First-principles data

DFT (PBEsol) gives the (010) surface of TbSeO₃Cl (Pnma) (7.0 Å film) a mean distance to the nearest neighbour of 1.961 Å, a distance between the film's outermost nuclei of 6.038 Å and a shortest distance between two atoms of 1.696 Å. DFT (r2SCAN) gives the (110) surface of VPd3Cu2 (P4/mmm) (11.6 Å film) a mean distance to the nearest neighbour of 2.566 Å, a distance between the film's outermost nuclei of 9.969 Å and a shortest distance between two atoms of 2.468 Å. DFT (r2SCAN) predicts that the (100) surface of Ga₅Co₂La (Immm) (6.0 Å film) has a mean distance to the nearest neighbour of 2.442 Å, a distance between the film's outermost nuclei of 4.394 Å and a shortest distance between two atoms of 2.287 Å. DFT (r2SCAN) predicts that the (010) surface of In₂Cu₂MgS₅ (Cm) (5.9 Å film) has a mean distance to the nearest neighbour of 2.309 Å, a distance between the film's outermost nuclei of 4.254 Å and a shortest distance between two atoms of 2.203 Å. DFT (PBEsol) predicts that the (010) surface of In6Ga2Bi (C2/m) (4.7 Å film) has a mean distance to the nearest neighbour of 2.899 Å, a distance between the film's outermost nuclei of 3.134 Å and a shortest distance between two atoms of 2.824 Å. hybrid DFT (HSE06) gives the (010) surface of disodium acetylide (Immm) (10.8 Å film) a mean distance to the nearest neighbour of 1.890 Å, a distance between the film's outermost nuclei of 8.976 Å and a shortest distance between two atoms of 1.252 Å. DFT (r2SCAN) gives the (100) surface of Rh3Pt (I4/mmm) (3.8 Å film) a mean distance to the nearest neighbour of 2.593 Å, a distance between the film's outermost nuclei of 1.808 Å and a shortest distance between two atoms of 2.585 Å. hybrid DFT (HSE06) gives the (110) surface of magnesium tin nitride (I4̄2d) (6.8 Å film) a mean distance to the nearest neighbour of 2.008 Å, a distance between the film's outermost nuclei of 5.226 Å and a shortest distance between two atoms of 1.937 Å. DFT (r2SCAN) gives the (0001) surface of Zn₄CuAu₂ (R3̄m) (6.8 Å film) a mean distance to the nearest neighbour of 2.532 Å, a distance between the film's outermost nuclei of 4.907 Å and a shortest distance between two atoms of 2.453 Å. hybrid DFT (HSE06) gives the (100) surface of Al₂SrTe₄ (I422) (16.4 Å film) a mean distance to the nearest neighbour of 2.741 Å, a distance between the film's outermost nuclei of 15.53 Å and a shortest distance between two atoms of 2.614 Å. hybrid DFT (HSE06) gives the (010) surface of Mg₆S₅Se (C2/m) (5.5 Å film) a mean distance to the nearest neighbour of 2.555 Å, a distance between the film's outermost nuclei of 3.716 Å and a shortest distance between two atoms of 2.490 Å. DFT (r2SCAN) gives the (100) surface of Ga₂Mn₂Sc₂C (C2/m) (13.0 Å film) (remark: doubtful) a mean distance to the nearest neighbour of 2.209 Å, a distance between the film's outermost nuclei of 12.88 Å and a shortest distance between two atoms of 1.917 Å. r2SCAN+rVV10 gives a 2D slab of Al₂Ni₂Se₅ (P3̄m1) (1 layer) (remark: not the ground state; doubtful) a mean distance to the nearest neighbour of 2.395 Å, a height between the outermost atoms of 12.06 Å and a lattice constant a of 3.694 Å. DFT (r2SCAN) gives the (001) surface of Al₂CuAu₆ (Fmmm) (12.4 Å film) a mean distance to the nearest neighbour of 2.655 Å, a distance between the film's outermost nuclei of 10.39 Å and a shortest distance between two atoms of 2.640 Å. DFT (r2SCAN) gives the (010) surface of Sn₃Si₆C (Imm2) (3.9 Å film) a mean distance to the nearest neighbour of 2.281 Å, a distance between the film's outermost nuclei of 5.460 Å and a shortest distance between two atoms of 2.018 Å. DFT (PBEsol) predicts that a thin film exposing the (0001) face of Pd₃Hf (about 12 Å thick, with Pt for the outermost Pd) has a mean distance to the nearest neighbour of 2.735 Å, a height between the outermost atoms of 9.162 Å and a distance from a replaced site to the nearest atom of the rest of the film of 2.707 Å.